1. bare (111) face of platinum, bis(cyclopentadienyl)dihydridomolybdenum adsorbed, 1.07 nm² cell, gas at 10 Pa: transition-state theory on r2SCAN+rVV10 (remark: its electronic state is in doubt; the adsorbed molecule has a nearly broken bond) log10 of the equilibrium fractional coverage by the intact molecule at 250 °C, ignoring reactions 0.0
2. free-standing single layer of 1T-HfSe₂ with one adsorbed hafnium atom: r2SCAN+rVV10 + spin-orbit coupling (remark: depends on the cell's size; such values missed their lab check) (1-/2-) thermodynamic transition level above the valence band edge 1.06 eV, (1-/2-) thermodynamic transition level below the conduction band edge -0.28 eV, CTL (-1/-2) w.r.t. vacuum -4.65 eV